{"formula": "a-In–Ga–Zn–O with cation ratio In:Ga:Zn = 2:3:1", "case": "quenched structure 4, no defects", "xc": "HSE06 ΔSCF on r2SCAN geometries", "remark": "such values missed their lab check; a learned potential made the glass", "change in mean BE(O 1s) − mean BE(In 3d) vs. crystalline In₂O₃ [eV]": 0.09, "Δ[E_B(O 1s) − E_B(Ga 2p)] (mean binding energies, relative to crystalline β-Ga₂O₃) [eV]": -0.19, "change in mean BE(O 1s) − mean BE(Zn 2p) vs. crystalline ZnO [eV]": -0.11}
{"formula": "amorphous In-Ga-Zn oxide (In:Ga:Zn = 1:3:2)", "case": "defect-free, quenched sample 6", "xc": "r2SCAN ΔSCF", "remark": "such values missed their lab check; a learned potential made the glass", "change in mean BE(O 1s) − mean BE(In 3d) vs. crystalline In₂O₃ [eV]": 0.36, "Δ[E_B(O 1s) − E_B(Ga 2p)] (mean binding energies, relative to crystalline β-Ga₂O₃) [eV]": -0.14, "change in mean BE(O 1s) − mean BE(Zn 2p) vs. crystalline ZnO [eV]": -0.22}
{"formula": "a-In–Ga–Zn–O with cation ratio In:Ga:Zn = 1:3:6", "case": "quenched structure 8, no defects", "xc": "r2SCAN ΔSCF", "remark": "such values missed their lab check; a learned potential made the glass", "change in mean BE(O 1s) − mean BE(In 3d) vs. crystalline In₂O₃ [eV]": 0.26, "Δ[E_B(O 1s) − E_B(Ga 2p)] (mean binding energies, relative to crystalline β-Ga₂O₃) [eV]": -0.22, "change in mean BE(O 1s) − mean BE(Zn 2p) vs. crystalline ZnO [eV]": -0.32}